First-principles data

1. hexagonal gallium nitride, zinc at the gallium position next to magnesium at the gallium position (Zn_{Ga}–Mg_{Ga}), charge -1, spin 1/2, about C1 symmetry, nucleus: Ga with 4 N at 1.93 to 1.95 Å, 3.64 Å from the atom with the most spin: r²SCAN on HSE06 geometries quadrupole coupling eQVzz/h of ⁶⁹Ga -5.38 MHz, net spin on the atom (in its Voronoi cell) -0.002 electrons